formula & space group & case & method & remark & anisotropic component (A∥ − A_iso)/2 of the ⁹¹Zr hyperfine tensor [MHz] \\
\hline
monoclinic ZrO2 & P21/c & interstitial H next to interstitial H, charge -1, spin 1/2, about C1 symmetry, nucleus: Zr with 7 O at 2.05 to 2.28 Å, 5.72 Å from the atom with the most spin & HSE06 hybrid DFT & hardly checked against measurements for such a metal; this charge is never the stable one; the orbital term is left out, and may be large; the isotropic part lacks core polarization & 0.31 \\